| Crystal | Case | Method | Result |
|---|---|---|---|
| aqueous-phase [Cu(SO4)(H2O)5] | octahedral, doublet, ligand bound by 1 sulfuryl O; ligand, in any protonation state: sulfate | ωB97M-V/SMD//B3LYP-D4 with no outer waters | Cu IAO atomic charge 1.45 e; partial charge of the coordinated SO4 group in the intrinsic atomic orbital basis -1.66 e; mean IAO fragment charge per aquo ligand 0.04 e; maximum hydrogen IAO charge 0.439 e; Cu spin population 0.79 |
| aqueous [Cu(CH5N)(H2O)3]⁺ | roughly seesaw, singlet, ligand bound by 1 amine N; ligand, in any protonation state: methylamine | ωB97M-V/SMD//B3LYP-D4 with no outer waters | Cu IAO atomic charge 0.71 e; intrinsic atomic orbital charge on the methylamine ligand 0.14 e; mean IAO fragment charge per aquo ligand 0.05 e; maximum hydrogen IAO charge 0.435 e |